DFT results

| crystal | case | functional | remark | bond dissociation energy at 0 K [eV] |
|---|---|---|---|---|
| gas-phase dissociation Si(iBu)Cl3 → SiCl3 + iBu | - | ωB97M-V//ωB97X-D3(BJ) | not checked against measurements | 3.97 |
| gas-phase dissociation CH2SiMe3 → CH3Si(CH)(CH3)2 + H | parent molecule: trimethylsilylmethyl radical | ωB97M-V//ωB97X-D3(BJ) | not checked against measurements | 4.35 |
| the gas-phase dissociation cyclopentanone → C5H7O (SMILES O=C1[CH]CCC1) + H | - | r2SCAN-D4//ωB97X-D3(BJ) | not checked against measurements | 3.62 |
| gas-phase dissociation GeMe3I → GeMe3 + I | - | B2GP-PLYP-D3(BJ)//ωB97X-D3(BJ) | not checked against measurements | 3.22 |
| the gas-phase dissociation GaH2Et → GaHEt + H | - | ωB97M-V//ωB97X-D3(BJ) | not checked against measurements | 3.40 |
| the gas-phase dissociation LaCl2(OMe) → LaCl2 + OCH3 | - | CCSD(T)//ωB97X-D3(BJ) | not checked against measurements | 5.08 |
| gas-phase dissociation ZnEt(CF3) → Zn(CF3) + C2H5 | - | r2SCAN-D4//ωB97X-D3(BJ) | not checked against measurements | 2.65 |
| gas-phase dissociation AlH3(OMe2) → AlH2(OMe2) + H | - | PBE0-D3(BJ)//ωB97X-D3(BJ) | not checked against measurements | 3.52 |
| gas-phase dissociation AlEtCl → AlEt + Cl | - | PBE0-D3(BJ)//ωB97X-D3(BJ) | not checked against measurements | 3.79 |
| vapor-phase VO(OH)₂ splitting into neutral VO(OH) and OH fragments | - | r2SCAN-D4//ωB97X-D3(BJ) | not checked against measurements | 5.11 |
| the gas-phase dissociation RhMe3 → RhMe2 + CH3 | - | B2GP-PLYP-D3(BJ)//ωB97X-D3(BJ) | not checked against measurements | 2.53 |
| the gas-phase dissociation Ru(allyl)I(CO) → Ru(allyl)(CO) + I | - | ωB97M-V//ωB97X-D3(BJ) | not checked against measurements | 2.70 |
| the gas-phase dissociation Ga(OMe)2 → Ga(OMe) + OCH3 | - | ωB97M-V//ωB97X-D3(BJ) | not checked against measurements | 1.39 |
| the gas-phase dissociation TaCl → Ta + Cl | - | ωB97M-V//ωB97X-D3(BJ) | not checked against measurements; a ground state's spin is unsure; an atom's spin-orbit lowering may be too small | 4.28 |
| the gas-phase dissociation GaH3(AsH3) → GaH3 + AsH3 | - | ωB97M-V//ωB97X-D3(BJ) | not checked against measurements | 0.33 |
| the gas-phase dissociation RuF3(NH2) → RuF3 + NH2 | - | r2SCAN-D4//ωB97X-D3(BJ) | not checked against measurements; a ground state's spin is unsure | 2.75 |
| gas-phase dissociation GaMe2(SMe) → GaMe2 + SMe | - | B2GP-PLYP-D3(BJ)//ωB97X-D3(BJ) | not checked against measurements | 3.59 |
| the gas-phase dissociation NbOBr → NbBr + O | - | B2GP-PLYP-D3(BJ)//ωB97X-D3(BJ) | not checked against measurements | 7.72 |
| gas-phase dissociation Co(CO)(NO)(SMe2) → Co(CO)(SMe2) + NO | - | PBE0-D3(BJ)//ωB97X-D3(BJ) | not checked against measurements | 1.97 |
| the gas-phase dissociation Rh(Me-amd)(C2H4)2 → Rh(C2H4)2 + Me-amd | Me-amd: N,N'-dimethylacetamidinato | r2SCAN-D4//ωB97X-D3(BJ) | not checked against measurements | 3.29 |
| the gas-phase dissociation RhClBr → RhCl + Br | - | r2SCAN-D4//ωB97X-D3(BJ) | not checked against measurements | 2.99 |
| vapor-phase Mo(CO)(N₂) splitting into neutral Mo(N₂) and CO fragments | - | ωB97M-V//ωB97X-D3(BJ) | not checked against measurements; a ground state's spin is unsure; a ligand is only loosely held, with no true bond | 0.96 |
| gas-phase dissociation BEt → B + C2H5 | - | ωB97M-V//ωB97X-D3(BJ) | not checked against measurements | 3.83 |
| gas-phase dissociation Si2H5(NiPr2) → SiH3SiHN(CH(CH3)2)2 + H | parent molecule: (diisopropylamino)disilane | PBE0-D3(BJ)//ωB97X-D3(BJ) | not checked against measurements | 3.41 |